Calculated properties

## As2CrO6 (space group P-31m)
PW91 results
density of electronic states g(E) within roughly 0.4 eV on either side of the Fermi level: 0.288 states/eV per atom
spin polarization near the Fermi level: 43.02 %
maximum local spin moment: 3.210 μB

## Fe6PtNi (space group P4/mmm), neutral Ni antisite on the Pt site, 32-atom cell, μ_i = μ_i(pure element)
DFT (PBEsol) results
ΔE_f: 0.43 eV

## GaTaC2 (space group R3m), (11-20) surface, 8.6 Å film
SCAN results
ionization potential (IP): 4.41 eV

## Al2NP (space group P3m1)
PW91 results
calculated energy band gap: 0.00 eV

## epsilon-In2S3 (10-11), 8.2 Å thick
DFT (PBE) results
⟨d_NN⟩: 2.571 Å
film thickness measured between the outermost atomic centers: 5.999 Å
separation of the closest pair of atoms: 2.541 Å

## Hg3Sb2S2Cl8 (space group C2/m)
rVV10 results
θ_D from the mean sound velocity: 160.3 K

## Y2ScInN4 (space group R3m), neutral Sc-on-In antisite, 32-atom cell, from the pure elements
PET-MAD-S 1.6+D3(BJ) (machine-learned potential) results
ΔE_f: -4.27 eV

## Ni2MnAl (space group P4/mmm)
DFT (PBEsol) results
density: 7.090 g/cc
⟨d_NN⟩: 2.504 Å
Al–neighbour distance averaged over the 8 closest atoms: 2.504 Å
Mn–neighbour distance averaged over the 8 closest atoms: 2.504 Å

## CdHgSSe (11-20) (space group R3m), 6.4 Å thick
DFT (PBEsol) results
⟨d_NN⟩: 2.517 Å
film thickness measured between the outermost atomic centers: 4.667 Å
separation of the closest pair of atoms: 2.468 Å

## zinc-blende SiGe, As-for-Ge substitution, site fraction 1/16
DFT (PBEsol) results
remark: doubtful: it includes the strain energy of another functional's geometry
energy of substitution: 0.63 eV

## CuGaSSe (010) (space group Cc), 11.5 Å thick
DFT (PBEsol) results
CBM depth below vacuum: 4.11 eV

## ScInN2 (11-20) (space group R-3m), 6.5 Å thick
DFT (r2SCAN) results
ionization potential (IP): 4.42 eV